First-principles data

OFR2 run on ordered Sn0.6Ge0.4 [No. 44] finished: theoretical band gap = 0.00 eV
PET-MAD-S 1.6 (machine-learned potential) run on Mo2As3 [No. 12], +1.6% isotropic strain within the (001) plane finished: energy relative to the unstrained cell = 6.200 meV/atom, mean in-plane stress, positive in tension = 3.467 GPa
r2SCAN meta-GGA run on CsYbBr3 [No. 221] (remark: doubtful: two programs disagree under PBEsol) finished: volume = 36.0 Å³/atom
DFT (PBEsol) run on MoAu5 [P2/m], +0.8% biaxial strain in the (001) plane finished: density of states within about 0.4 eV of the Fermi level = 0.783 states/eV per atom, largest spin moment on one atom = 1.328 μB, energy relative to the unstrained cell = 0.400 meV/atom, mean in-plane stress, positive in tension = 0.636 GPa